DFT results

SCAN+rVV10 gives In3GaAl2AsP5 (space group Cm, #8) (remark: doubtful: it includes the strain energy of another functional's geometry) an energy of mixing ΔE_mix (reference states: In3GaAl2As6 and In3GaAl2P6, both in space group Cm) of 8.296 meV/atom.